Task: estimate the HSE06 on r2SCAN geometries result for an O atom (bonded to 1 In and 2 Ga; 3.72 Å from the defect) at interstitial H (charge -1; as a hydroxyl; nearest metals Ga at 2.5 Å, Ga at 2.6 Å, Ga at 2.8 Å, Ga at 3.0 Å and Ga at 3.2 Å) in a-InGaO (In:Ga = 1:5) (remark: such values missed their lab check; a learned potential made the glass; metals trap two of the electrons, and in HSE06 such forms are almost never as stable as charge +1; includes a lasting rearrangement of the glass).
Answer: quadrupole coupling C_Q of ¹⁷O 5.86 MHz

Q: What does LAK on r2SCAN geometries give for an O atom (bonded to 1 Ga and 3 Zn; 2.63 Å from the defect) at an O vacancy (charge 0; the missing O was bonded to 1 Ga and 3 Zn; nearest metals Zn at 1.6 Å, Zn at 1.7 Å, Ga at 1.8 Å, Zn at 2.3 Å and Zn at 3.5 Å) in a-GaZnO (Ga:Zn = 1:2) (remark: such values missed their lab check; a learned potential made the glass)?
A: The quadrupole coupling C_Q of ¹⁷O is 1.68 MHz.

Q: What does HSE06 on r2SCAN geometries give for an O atom (bonded to 4 In; 3.21 Å from the defect) at interstitial H (charge +1; as a hydroxyl; nearest metals Zn at 2.5 Å, In at 2.6 Å, In at 2.7 Å, In at 3.1 Å and Zn at 3.1 Å) in a-InZnO (In:Zn = 2:1) (remark: such values missed their lab check; a learned potential made the glass; includes a lasting rearrangement of the glass)?
A: The quadrupole coupling C_Q of ¹⁷O is 2.22 MHz.

Task: estimate the HSE06 on r2SCAN geometries result for an O atom (bonded to 2 In and 2 Ga; 2.50 Å from the defect) at an O vacancy holding one H (charge -1; as H on metal; the missing O was bonded to 3 In and 1 Ga; nearest metals Ga at 1.8 Å, In at 2.2 Å, In at 2.4 Å, In at 2.7 Å and Ga at 2.8 Å) in a-InGaO (In:Ga = 1:2) (remark: such values missed their lab check; a learned potential made the glass; metals trap two of the electrons, and in HSE06 such forms are almost never as stable as charge +1; includes a lasting rearrangement of the glass).
Answer: quadrupole coupling C_Q of ¹⁷O 3.49 MHz

Task: estimate the r2SCAN result for an O atom (bonded to 2 In, 1 Ga and 1 Zn; 3.79 Å from the defect) at an O vacancy with one H 2.0 Å away (charge -1; as H on metal; the missing O was bonded to 3 In and 1 Ga; the metals nearest to the vacant site are Ga at 1.8 Å, In at 1.8 Å, In at 2.2 Å, In at 2.4 Å and Ga at 3.8 Å) in a-InGaZnO (In:Ga:Zn = 3:2:1) (remark: such values missed their lab check; a learned potential made the glass; it may ionize in a larger cell; metals trap two of the electrons, and in HSE06 such forms are almost never as stable as charge +1).
Answer: quadrupole coupling C_Q of ¹⁷O -2.71 MHz and field-gradient asymmetry η 0.76

Task: estimate the LAK on r2SCAN geometries result for an O atom (bonded to 3 In and 1 Ga; 3.57 Å from the defect) at an O vacancy (charge +2; the missing O was bonded to 3 In; nearest metals In at 1.8 Å, In at 2.1 Å, In at 2.5 Å, In at 3.3 Å and Ga at 3.3 Å) in a-InGaO (In:Ga = 2:1) (remark: such values missed their lab check; a learned potential made the glass; includes a lasting rearrangement of the glass).
Answer: quadrupole coupling C_Q of ¹⁷O 0.92 MHz

Q: What does LAK on r2SCAN geometries give for an O atom (bonded to 4 In; 3.46 Å from the defect) at an O vacancy (charge +2; the missing O was bonded to 3 In; nearest metals In at 2.1 Å, In at 2.2 Å, In at 2.4 Å, In at 2.8 Å and In at 3.3 Å) in amorphous In2O3 (remark: such values missed their lab check; a learned potential made the glass)?
A: The quadrupole coupling C_Q of ¹⁷O is -2.94 MHz.

Task: estimate the HSE06 on r2SCAN geometries result for an O atom (bonded to 2 Ga and 1 Zn at 1.84 to 1.95 Å) in a-GaZnO (Ga:Zn = 1:1) (quenched structure 6, no defects) (remark: such values missed their lab check; a learned potential made the glass).
Answer: quadrupole coupling C_Q of ¹⁷O 4.62 MHz

Q: What does LAK on r2SCAN geometries give for an O atom (neighbours Ga at 1.94 Å (which has 3 O), Zn at 1.99 Å (4 O), In at 2.12 Å (5 O), In at 2.38 Å (4 O); 2.15 Å from the defect) at an O vacancy holding one H (charge -1; as H on metal; the missing O was bonded to 2 In and 1 Ga; nearest metals In at 1.6 Å, Ga at 2.4 Å, In at 2.4 Å, Ga at 2.8 Å and Zn at 3.1 Å) in a-InGaZnO (In:Ga:Zn = 2:3:1) (remark: such values missed their lab check; a learned potential made the glass; metals trap two of the electrons, and in HSE06 such forms are almost never as stable as charge +1)?
A: The quadrupole coupling C_Q of ¹⁷O is -2.38 MHz and the field-gradient asymmetry η is 0.40.

Task: estimate the r2SCAN result for an O atom (bonded to 4 In; 2.47 Å from the defect) at an O vacancy holding one H (charge -1; as H on metal; the missing O was bonded to 3 In and 1 Ga; nearest metals In at 1.9 Å, In at 2.0 Å, Ga at 2.1 Å, In at 2.7 Å and Ga at 3.7 Å) in amorphous In-Ga oxide (In:Ga = 3:1) (remark: such values missed their lab check; a learned potential made the glass; it may ionize in a larger cell; metals trap two of the electrons, and in HSE06 such forms are almost never as stable as charge +1).
Answer: quadrupole coupling C_Q of ¹⁷O -1.61 MHz and field-gradient asymmetry η 0.49

Task: estimate the LAK on r2SCAN geometries result for an O atom (neighbours In at 2.03 Å (which has 5 O), In at 2.04 Å (5 O), In at 2.16 Å (6 O); 3.88 Å from the defect) at an O vacancy (charge 0; the missing O was bonded to 1 In and 2 Ga; nearest metals In at 1.4 Å, Ga at 1.8 Å, Ga at 2.3 Å, In at 3.5 Å and In at 3.5 Å) in amorphous In-Ga-Zn oxide (In:Ga:Zn = 3:1:1) (remark: such values missed their lab check; a learned potential made the glass; it may ionize in a larger cell).
Answer: quadrupole coupling C_Q of ¹⁷O 5.38 MHz and field-gradient asymmetry η 0.15

Q: What does r2SCAN give for an O atom (bonded to 1 In and 2 Zn; 2.72 Å from the defect) at interstitial H (charge +1; as a hydroxyl; nearest metals Zn at 2.2 Å, Zn at 2.5 Å, In at 2.7 Å, In at 2.8 Å and Zn at 2.8 Å) in a-InZnO (In:Zn = 1:3) (remark: such values missed their lab check; a learned potential made the glass)?
A: The quadrupole coupling C_Q of ¹⁷O is 3.54 MHz and the field-gradient asymmetry η is 0.46.

Task: estimate the LAK on r2SCAN geometries result for an O atom (bonded to 1 In, 2 Ga and 1 Zn; 2.12 Å from the defect) at interstitial H (charge +1; as a hydroxyl; nearest metals In at 2.5 Å, In at 2.5 Å, Ga at 2.5 Å, Ga at 2.5 Å and In at 2.9 Å) in amorphous In-Ga-Zn oxide (In:Ga:Zn = 2:1:1) (remark: such values missed their lab check; a learned potential made the glass).
Answer: quadrupole coupling C_Q of ¹⁷O 2.49 MHz

Q: What does LAK on r2SCAN geometries give for an O atom (bonded to 1 Ga and 3 Zn; 3.22 Å from the defect) at interstitial H (charge +1; as a hydroxyl; nearest metals Zn at 2.5 Å, Zn at 2.5 Å, Zn at 2.6 Å, Zn at 2.8 Å and Zn at 2.9 Å) in amorphous Ga-Zn oxide (Ga:Zn = 1:5) (remark: such values missed their lab check; a learned potential made the glass; includes a lasting rearrangement of the glass)?
A: The quadrupole coupling C_Q of ¹⁷O is 1.72 MHz.

Q: What does HSE06 on r2SCAN geometries give for an O atom (bonded to 3 In and 1 Zn; 2.93 Å from the defect) at interstitial H (charge +1; as a hydroxyl; nearest metals In at 2.4 Å, In at 2.6 Å, Zn at 2.8 Å, In at 2.8 Å and In at 2.8 Å) in a-InZnO (In:Zn = 5:1) (remark: such values missed their lab check; a learned potential made the glass)?
A: The quadrupole coupling C_Q of ¹⁷O is -1.67 MHz.

Q: What does LAK on r2SCAN geometries give for an O atom (bonded to 2 In and 1 Zn; to 3 In and 1 Zn without the defect; 3.31 Å from the defect) at an O vacancy (charge +2; the missing O was bonded to 2 In and 1 Zn; nearest metals In at 2.4 Å, Zn at 2.5 Å, In at 2.6 Å, In at 3.3 Å and In at 3.6 Å) in a-InGaZnO (In:Ga:Zn = 10:1:1) (remark: such values missed their lab check; a learned potential made the glass; the structure isn't a minimum in HSE06; includes a lasting rearrangement of the glass)?
A: The quadrupole coupling C_Q of ¹⁷O is 5.36 MHz.

Q: What does r2SCAN give for an O atom (bonded to 1 In, 1 Ga and 1 Zn at 1.83 to 2.16 Å) in a-InGaZnO (In:Ga:Zn = 2:1:2) (quenched structure 6, no defects) (remark: such values missed their lab check; a learned potential made the glass)?
A: The quadrupole coupling C_Q of ¹⁷O is 4.94 MHz and the field-gradient asymmetry η is 0.85.

Task: estimate the r2SCAN result for an O atom (bonded to 1 In, 1 Ga and 1 Zn; to 1 In, 2 Ga and 1 Zn without the defect; 2.95 Å from the defect) at interstitial H (charge +1; as a hydroxyl; nearest metals Zn at 2.4 Å, Ga at 2.4 Å, Zn at 2.6 Å, In at 2.7 Å and Ga at 3.3 Å) in amorphous In-Ga-Zn oxide (In:Ga:Zn = 1:1:4) (remark: such values missed their lab check; a learned potential made the glass; includes a lasting rearrangement of the glass).
Answer: quadrupole coupling C_Q of ¹⁷O 4.36 MHz and field-gradient asymmetry η 0.68

Q: What does r2SCAN give for an O atom (bonded to 1 In and 2 Zn at 1.91 to 2.06 Å) in a-InGaZnO (In:Ga:Zn = 1:1:2) (quenched structure 7, no defects) (remark: such values missed their lab check; a learned potential made the glass)?
A: The quadrupole coupling C_Q of ¹⁷O is 5.11 MHz and the field-gradient asymmetry η is 0.17.

Q: What does LAK on r2SCAN geometries give for an O atom (bonded to 1 In and 3 Zn; 2.99 Å from the defect) at interstitial H (charge -1; as a hydroxyl; nearest metals Zn at 2.4 Å, Zn at 2.5 Å, Zn at 2.8 Å, Zn at 2.8 Å and Zn at 2.8 Å) in amorphous In-Zn oxide (In:Zn = 1:1) (remark: such values missed their lab check; a learned potential made the glass; it may ionize in a larger cell; metals trap two of the electrons, and in HSE06 such forms are almost never as stable as charge +1)?
A: The quadrupole coupling C_Q of ¹⁷O is -2.49 MHz.

Q: What does LAK on r2SCAN geometries give for an O atom (of a hydroxyl; neighbours Ga at 1.87 Å (which has 5 O), Ga at 2.03 Å (4 O); H at 0.970 Å; 0.97 Å from the defect) at interstitial H (charge -1; as a hydroxyl; nearest metals Ga at 2.4 Å, Ga at 2.6 Å, Ga at 2.7 Å, Zn at 3.0 Å and Ga at 3.2 Å) in amorphous Ga-Zn oxide (Ga:Zn = 5:1) (remark: such values missed their lab check; a learned potential made the glass; metals trap two of the electrons)?
A: The quadrupole coupling C_Q of ¹⁷O is -6.84 MHz and the field-gradient asymmetry η is 0.71.

Task: estimate the r2SCAN result for an O atom (bonded to 2 Ga and 1 Zn; 3.97 Å from the defect) at interstitial H (charge -1; as a hydroxyl; nearest metals Zn at 2.7 Å, In at 2.7 Å, In at 3.1 Å, Zn at 3.2 Å and Ga at 3.3 Å) in a-InGaZnO (In:Ga:Zn = 1:4:1) (remark: such values missed their lab check; a learned potential made the glass; metals trap two of the electrons, and in HSE06 such forms are almost never as stable as charge +1).
Answer: quadrupole coupling C_Q of ¹⁷O 5.38 MHz and field-gradient asymmetry η 0.66

Task: estimate the r2SCAN result for an O atom (neighbours Ga at 2.00 Å (which has 4 O), In at 2.15 Å (5 O), In at 2.24 Å (6 O), In at 2.39 Å (6 O); 2.19 Å from the defect) at an O vacancy (charge +2; the missing O was bonded to 1 In and 3 Ga; nearest metals Ga at 2.2 Å, Ga at 2.3 Å, Ga at 2.3 Å, In at 2.7 Å and Ga at 3.0 Å) in a-InGaO (In:Ga = 1:1) (remark: such values missed their lab check; a learned potential made the glass).
Answer: quadrupole coupling C_Q of ¹⁷O -1.81 MHz and field-gradient asymmetry η 0.59

Q: What does r2SCAN give for an O atom (bonded to 1 In and 3 Zn; 2.85 Å from the defect) at an O vacancy holding two H (charge 0; as two H on metals; the missing O was bonded to 2 In and 2 Zn; nearest metals Zn at 2.1 Å, Zn at 2.1 Å, In at 2.2 Å, In at 2.8 Å and Zn at 3.2 Å) in a-InZnO (In:Zn = 1:5) (remark: such values missed their lab check; a learned potential made the glass)?
A: The quadrupole coupling C_Q of ¹⁷O is -2.12 MHz and the field-gradient asymmetry η is 0.53.